Calculated properties

Calculations on Cu5O8 [F-43m] with GGA-PBEsol yield a ΔHf of -0.31 eV atom⁻¹. With GGA-PBEsol, we obtain for ZnPbTeO6 [P312] a ΔHf of -1.11 eV atom⁻¹. Calculations on Nb3MoN3 [Immm] with r²SCAN yield a ΔHf of -0.97 eV atom⁻¹. With HSE, we obtain for BaMoS4 [I41/a] a ΔHf of -1.04 eV atom⁻¹. Calculations on Rh3Co4Ag [Pmm2] with r²SCAN yield a ΔHf of 0.13 eV atom⁻¹. Calculations on Sr3Y4O9 [R3] with HSE yield a ΔHf of -3.38 eV atom⁻¹. Calculations on CoRh2Pd2 [I4/mmm] with MACE-MPA-0 (machine-learned potential) yield a ΔHf of 0.03 eV atom⁻¹. Calculations on CdHg2ZnTe4 [R3m] with PET-MAD-S 1.6 (machine-learned potential) yield a ΔHf of -0.38 eV atom⁻¹.